Simulation summary

Formula	Space group	System	Functional	Remark	Result	experiment
Ag2 Ce1 Ga2	I4/mmm, no. 139	-	PBEsol	-	highest spin moment of any atom 0.563 μ_B	-
Al4 Ga8 V9	C2/m, no. 12	-	PBE	-	highest spin moment of any atom 0.000 μ_B	-
alpha-iron(III) fluoride	-	-	r²SCAN	not the ground state	highest spin moment of any atom 4.328 μ_B	ordered moment = 4.45 μB (rhombohedral, for Fe, neutron diffraction)
Fe4SiO7	P3	-	PBE+U	-	highest spin moment of any atom 4.240 μ_B	-
PbVBO4	Cmce	-	r²SCAN	-	highest spin moment of any atom 1.870 μ_B	-
Mg2 Mn1 O8 P2	P21/c, no. 14	-	PBE+U	-	highest spin moment of any atom 4.660 μ_B	-
Br6 Cr1 Fe1	-	2D slab	HSE06	-	highest spin moment of any atom 3.986 μ_B	-
Al2 Eu1 In2	Imm2, no. 44	-	PBE	-	highest spin moment of any atom 6.605 μ_B	-
Co3 Li2 O8 W1	Cc, no. 9	-	r²SCAN	-	highest spin moment of any atom 2.900 μ_B	-
Co1 F6 K2 Pd1	P4/mmm, no. 123	-	WC	-	highest spin moment of any atom 2.615 μ_B	-
Cr3 In1 O6	R3, no. 146	-	r²SCAN	-	highest spin moment of any atom 2.950 μ_B	-
Au5 Ta6 V4	P42/mnm, no. 136	-	PBE	-	highest spin moment of any atom 0.720 μ_B	-
Ag1 Cr1 Se1 Te1	R3m, no. 160	-	LDA	-	highest spin moment of any atom 2.799 μ_B; arithmetic mean of the Voigt and Reuss shear moduli 24.71 GPa; modulus of elasticity (Hill average) 66.60 GPa; elastic constant C11 95.78 GPa; elastic constant C12 43.96 GPa; elastic constant C13 61.57 GPa	-
V3Fe8Al	P3m1	-	PBE	-	highest spin moment of any atom 1.590 μ_B	-
Cd1 Mn1 Te2	Cm, no. 8	+0.75% shear strain between [100] and [010]	HSEsol	-	highest spin moment of any atom 4.422 μ_B	-
In3 Ni1 Y10	P63/mmc, no. 194	-	PBE	-	highest spin moment of any atom 0.000 μ_B	-
C2 Cd1 Mn1 O6	R-3, no. 148	on the lattice of MnFeC2O6	r²SCAN+rVV10	-	highest spin moment of any atom 4.100 μ_B	-
Co1 F4 Mg1	Cmmm, no. 65	-	HSE06	-	highest spin moment of any atom 2.784 μ_B	-
Co1 Cu1 La2 Sb4	P-4m2, no. 115	-	PBEsol	doubtful	highest spin moment of any atom 0.684 μ_B	-
titanium tribromide	-	2D slab	WC	-	highest spin moment of any atom 0.818 μ_B	-
Co4Zr4Si7	I4/mmm	-	PBE	-	highest spin moment of any atom 0.000 μ_B	-
Hf3 O8 V1	Pmmm, no. 47	-	PBEsol	-	highest spin moment of any atom 1.055 μ_B	-
Gd1 Sb3 Ti1	Pbcm, no. 57	-	PBE+U	-	highest spin moment of any atom 6.920 μ_B	-
Co1 F6 K2 Mn1	P4/mmm, no. 123	-	HSE06	not the ground state	highest spin moment of any atom 4.190 μ_B	-